Simulation summary

Q: What does GGA-PBE give for the (100) surface plane of Cu2Zn (C2/m) (11.8 Å thick film)?
A: The density of states within about 0.2 eV of the Fermi energy is 0.311 states/eV per atom.

Q: What does GGA-PBE give for the (10-10) surface of W2Ta (P-3m1) (11.8 Å film)?
A: The density of states within about 0.2 eV of the Fermi energy is 0.682 states/eV per atom.

Task: estimate the GGA-PBEsol result for the (001) surface plane of Hf2TiN3 (I4/mmm) (20.2 Å thick film).
Answer: density of states within about 0.2 eV of the Fermi energy 0.356 states/eV per atom

Q: What does GGA-PBE give for the (11-20) surface plane of AlB2-type VB2 (P6/mmm) (6.0 Å thick film)?
A: The density of states within about 0.2 eV of the Fermi energy is 0.347 states/eV per atom.